Simulation summary

r2SCAN predicts that Pt4CaAs6 (C2/c) has an average Bader charge of Ca of 1.50 e, an average Bader charge of Pt of -0.54 e and an average Bader charge of As of 0.11 e. r2SCAN gives Zr4Sc15Y (P4/mmm) an average Bader charge of Y of 0.58 e, an average Bader charge of Sc of 0.63 e and an average Bader charge of Zr of -2.49 e.